DFT results

tetragonal ThCo2Si2 [I4/mmm], aluminum substituting for silicon (Al_Si), sublattice concentration 1/10 by r²SCAN (remark: doubtful: the average over energy may be far from the value at the Fermi level itself, and can even change the other way) -> spin polarisation near the Fermi level 24.08 %
spinel MnIn2O4, neutral indium antisite on the manganese site (In_Mn), calculated in a cell of 28 atoms by PBEsol (remark: doubtful: the moment doesn't fit the electron count, so bands are partly filled on this k-mesh) -> net spin moment of the cell 5.153 μB, largest spin moment on one atom 4.372 μB